Computed values

Hf3Zr2S2Se8, sheet by HSE06 -> ionisation energy 6.28 eV
CoPSe (space group Pbca), (001) surface, slab thickness = 11.1 Å by PBEsol -> ionisation energy 4.86 eV
CdSbO2F (space group P2_1/m), two-dimensional (2D) nanosheet, 1 monolayer by HSE06+D3 -> ionisation energy 6.78 eV
BaV2F6 (space group P-31m), (11-20) surface, slab thickness = 8.3 Å by PBEsol (remark: not the ground state) -> ionisation energy 2.87 eV
Sr2In2O5, (100)-oriented film, ≈14-Å-thick layer with the outermost Sr substituted by Ba, indices in the ordered crystal's lattice basis by r2SCAN -> ionisation energy 3.59 eV
ZrPtSe2Te2 (space group Cm), two-dimensional (2D) nanosheet, 2-layer stack by HSE06+D3(BJ) (remark: doubtful) -> ionisation energy 5.31 eV
Pb5S4Se (space group I4/m), (001) surface, 11.9 Å film by r2SCAN -> ionisation energy 4.64 eV
Hg2ZnTe3 (space group P3m1), (11-20) surface, slab thickness = 4.5 Å by HSE12s -> ionisation energy 5.66 eV
BeZnSe2 (space group Pmn2_1), (110) surface, slab thickness = 10.2 Å by HSEsol -> ionisation energy 5.93 eV
CdCN2 (space group I-42d), (110) surface, slab thickness = 6.9 Å by HSE06 -> ionisation energy 6.74 eV
NiBi2F8, neutral Bi vacancy in a sheet, 33-atom cell by r2SCAN+rVV10 (remark: doubtful) -> ionisation energy 8.07 eV
HfSeTe (space group F-43m), (110) surface, slab thickness = 11.0 Å by r2SCAN -> ionisation energy 5.33 eV
Li2PdI6 (space group P-31m), sheet, 2 layers by r2SCAN+D3(BJ) -> ionisation energy 6.35 eV
CuAsSe (space group Pnma), (100) surface, slab thickness = 11.6 Å by HSE06 -> ionisation energy 4.75 eV
TiCl2, Zr_{Ti} center in a sheet, substituted fraction x = 1/12 by HSE06 -> ionisation energy 4.50 eV
Sr2CdSb2 (space group Cmc2_1), (110) surface, slab thickness = 9.1 Å by MS0 -> ionisation energy 3.16 eV
Al2Se3, (110)-oriented film, ~7 Å thick, outermost Se replaced by Te by LDA -> ionisation energy 5.79 eV
SiP (space group R3m), two-dimensional (2D) nanosheet, 4-layer stack by r2SCAN -> ionisation energy 5.44 eV
KUF6 (space group R-3), (11-20) surface, slab thickness = 11.5 Å by HSE06 -> ionisation energy 8.75 eV
RbCaCl3 (space group P4/mbm), (101) surface, slab thickness = 8.7 Å by LAK -> ionisation energy 7.52 eV
InGa2Al3P6 (space group C2), (100) surface, slab thickness = 5.9 Å by N12-SX -> ionisation energy 6.02 eV
Rb2Au2SeTe (space group Amm2), (010) surface, 10.5 Å film by HSE06 (remark: doubtful: the cells may differ in a second way, such as a distortion that only some of them made, so their differences needn't come from the stated change) -> ionisation energy 4.69 eV
CuIn2AsSe2 (space group I-4m2), (100) surface, slab thickness = 8.4 Å by PBEsol -> ionisation energy 4.74 eV
KAuO2 (space group Cmcm), (100) surface, slab thickness = 8.7 Å by HSE06 -> ionisation energy 4.66 eV
MgZn2S2Se (space group Imm2), (100) surface, slab thickness = 11.7 Å by HSEsol -> ionisation energy 6.62 eV
barite-type KBF4, (100) surface, slab thickness = 8.6 Å by PBEsol -> ionisation energy 8.43 eV
Ga4AlSb5 (space group I-4), (100) surface, slab thickness = 4.8 Å by WC -> ionisation energy 4.41 eV
Ga2Al5N7 (space group C2/m), (100) surface, slab thickness = 9.1 Å by HSE06 (remark: doubtful: the cells may differ in a second way, such as a distortion that only some of them made, so their differences needn't come from the stated change) -> ionisation energy 5.51 eV
In8Te2Se3S3, neutral Se_{In} center (site 7 of 8) in a sheet, simulation box of 32 atoms by vdW-DF2 (remark: doubtful: the cell, or its vacuum, may be too small for this result) -> ionisation energy 5.13 eV
InSbSe (space group Pm), two-dimensional (2D) nanosheet, 1 monolayer by HSE06+D3 (remark: doubtful) -> ionisation energy 5.63 eV
RhClI2, Te_{I} center in a sheet, substituted fraction x = 1/16 by HSE06 (remark: doubtful) -> ionisation energy 6.57 eV
GaSBr (space group Pmn2_1), two-dimensional (2D) nanosheet, 3-layer stack by r2SCAN+D3(BJ) -> ionisation energy 6.89 eV